crystal	theory	interface energy [J/m²]
In₂AsP (001)–IrSi interface	r2SCAN meta-GGA	1.15
Ge (110)–ZrSi interface	r2SCAN meta-GGA	0.348
CdS (0001)–MoSi₂ interface	r2SCAN meta-GGA	1.40
ZnSe (110)–TiAl interface	r2SCAN meta-GGA	0.147
CoSi on CdS(10-10)	r2SCAN meta-GGA	1.69
CdZnTe₂ (110)–TiN interface	r2SCAN meta-GGA	1.85
InP (110)–PtGe₂ interface	r2SCAN meta-GGA	0.615
BeTe (001)–CoSi₂ interface	r2SCAN meta-GGA	1.61
Ge (111)–Mg interface	r2SCAN meta-GGA	0.147
InGaAs₂ (001)–Ta interface	r2SCAN meta-GGA	0.168
Si (111)–α-FeSi₂ interface	r2SCAN meta-GGA	1.39
Si (110)–Ni₂Si interface	r2SCAN meta-GGA	1.03